Compound	Symmetry	System	Method	Remark	Result
YAl₃N₄	Cm	Zn_Al, an ordered alloy, on the 2a site with 4 N neighbours at a mean 1.96 Å	HSE06	this charge state isn't settled	Zn–N nearest-neighbour bond length for charge +3 1.91 angstrom; Δr(Zn) from the lattice site, q = +3 0.73 angstrom; Zn–N nearest-neighbour bond length for charge 0 2.04 angstrom; Δr(Zn) from the lattice site, q = 0 0.14 angstrom; Zn–N nearest-neighbour bond length for charge -1 2.07 angstrom; Δr(Zn) from the lattice site, q = -1 0.04 angstrom
InGaZnO₄ in a low-density amorphous state at 5.24 g/cm³	-	Zn atom (bonded to 4 O; 2.97 Å from the defect) at interstitial H (charge -1; as a hydroxyl; nearest metals Zn at 2.5 Å, Ga at 2.5 Å, In at 2.6 Å, In at 2.7 Å and Zn at 3.0 Å)	r²SCAN	not checked against measurements; a learned potential made the glass; metals trap two of the electrons, and in HSE06 such forms are almost never as stable as charge +1; includes a lasting rearrangement of the glass; without the cell's charged background, about 0.2 eV higher per unit of positive charge; with the core hole its sign may differ	Zn 1s BE shift (initial state only) vs. mean Zn BE of the defect-free film -0.03 eV; initial-state Zn 1s core-level binding energy shift relative to the same atom in the defect-free structure 0.12 eV